La$_4$PtPd$_3$ in Pmm2 was studied in HISS, where its average DOS within approximately ±0.4 eV of the Fermi level equals 0.601 states/eV per atom. A tin-on-gallium substitution (SnGa) in La$_2$InGa in P4/mmm (site fraction 1/8) was studied in LDA, where its average DOS within approximately ±0.4 eV of the Fermi level equals 0.673 states/eV per atom. A cobalt-on-platinum substitution (CoPt) (next to 3 Pt and 3 Te) in mitrofanovite Pt$_3$Te$_4$ (site fraction 1/12) was studied in PBEsol, where its average DOS within approximately ±0.4 eV of the Fermi level equals 0.392 states/eV per atom. Within PBEsol, Mg$_2$Zn$_3$Al in R-3m is found to have an average DOS within approximately ±0.4 eV of the Fermi level of 0.330 states/eV per atom. Within HSEsol, a silver-on-molybdenum substitution (AgMo) (site 2 of 3) in Nb$_2$W$_2$Mo$_3$C$_7$ in P3m1 (dopant: Ag, 16.7%) is found to have an average DOS within approximately ±0.4 eV of the Fermi level of 0.254 states/eV per atom. Neutral antisite molybdenum on the tungsten sublattice (MoW) (site 2 of 2) in TaW$_2$MoS$_8$ in Cm (24-atom host supercell) was studied in mBEEF, where its average DOS within approximately ±0.4 eV of the Fermi level equals 0.247 states/eV per atom. Within PBEsol, TaPd9In2 in I4/mmm is found to have an average DOS within approximately ±0.4 eV of the Fermi level of 0.428 states/eV per atom. KReCl6 in Fm-3m was studied in r2SCAN, where its average DOS within approximately ±0.4 eV of the Fermi level equals 0.512 states/eV per atom, its spin polarisation near the Fermi level equals 99.95 % and its largest single-site spin moment (m$_{max}$) equals 1.654 μ_B.